Formula; Symmetry; System; Method; Remark; Mean electron effective mass [electron masses]
ScSbSe2Te; R3m; under uniaxial strain of +2.25% in the [1-100] direction; PBE+D3(BJ); doubtful; 0.58